Calculated properties

We ran r2SCAN on r2SCAN+rVV10 geometries on an unsupported 8-cation-layer (101) slab cleaved from ferroelectric o-HfO<sub>2</sub> (Pca21) (polar axis: c, adsorbed H<sub>2</sub>O: 1 per face, cell area: 36 Å²) (remark: the same calculation in r2SCAN+rVV10 missed its lab check; includes the effect of the field from its faces' net charge; it may have no barrier to the lower form; only metastable) and found that its energy change from the bare film (per H2O taken up, negative if favorable) is -2.454 eV.
When an unsupported 8-cation-layer (101) slab cleaved from ferroelectric o-ZrO<sub>2</sub> (Pca21) (polar axis: c, adsorbed H<sub>2</sub>O: 2 per face, cell area: 37 Å²) is calculated with one-shot HSE06 on r2SCAN+rVV10 orbitals and geometries (remark: the same calculation in r2SCAN+rVV10 missed its lab check; includes the effect of the field from its faces' net charge; it may have no barrier to the lower form; only metastable), the energy change from the bare film (per H2O taken up, negative if favorable) is -1.571 eV.
We ran PBEsol on r2SCAN+rVV10 geometries on an unsupported 2-cation-layer (010) slab cleaved from ferroelectric o-Hf<sub>0.5</sub>Zr<sub>0.5</sub>O<sub>2</sub> (Pca21) (polar direction c, Hf/Zr/Hf/Zr plane sequence, each surface loses 2 O per 27 Å² cell and gains 2 F per O lost) (remark: not checked against measurements; it may have no barrier to the lower form; rough, as the bare film leaves this phase; only metastable) and found that its energy change from the bare film (per O replaced by 2 F, taking up HF and giving off H2O, negative if favorable) is -2.024 eV.